Simulation summary

Au5Zn3 [P4/mmm], at 5 GPa | r²SCAN | volume change: -3.296 %
Sn2ZrS4Te2 [P-3m1], at 2 GPa | r2SCAN+rVV10 | volume change: -5.664 %
F [I4/m], at 4 GPa | r2SCAN+D3(BJ) | volume change: -18.66 %
CrMn6Mo3V2 [I4mm], at 6 GPa | r²SCAN | volume change: -2.054 %
C4H5BrN2O [P-1], at 4 GPa | r2SCAN+D3(BJ) | volume change: -16.96 %
Cu3Se2 [R32], at 16 GPa | r²SCAN | volume change: -13.36 %
In7Te10 [R32], at 3 GPa | r²SCAN | volume change: -11.65 %
Mo3Se4Te2 [P3m1], at 1 GPa | HSE06+D3 | volume change: -2.734 %
Pd2Se3 [R-3m], at 3 GPa | r2SCAN+rVV10 | volume change: -3.259 %
F5Nb [P4/n], at 6 GPa | HSE06+D3 | volume change: -18.55 %
Bi3InS6 [R3m], at 0.5 GPa | r2SCAN+D3(BJ) | volume change: -1.451 %
C2Ge2Si3 [R3m], at 1.5 GPa | r²SCAN | volume change: -1.302 %
B2InN3 [P63/m], at 3 GPa | r2SCAN+rVV10 | volume change: -5.420 %
C4H12F4O2Se2Sn2 [P-1], at 2 GPa | r2SCAN+D3(BJ) | volume change: -10.37 %
AgLuMo2O8 [P-3m1], at 10 GPa | HSE | volume change: -13.34 %
CdPb2SnTe4 [R3m], at 1.5 GPa | HSE | volume change: -3.033 %